First-principles data

## reaction Al(N(CH3)2)(EtCp)* → Al(N(CH3)2)* + (EtCp)* on Al/Ni-terminated NiAl(110)
rev-vdW-DF2 results
remark: this method missed its lab check; no saddle, as the path falls straight to the products
top of the proposed energy profile, referenced to the adsorbed reactant: 1.10 eV

## elementary step SiH2CH3* → SiHCH3* + H* on the Si-terminated (011) surface of IrSi (axes b < a < c)
rev-vdW-DF2 results
remark: this method missed its lab check; no saddle was found on the path
top of the proposed energy profile, referenced to the adsorbed reactant: 0.28 eV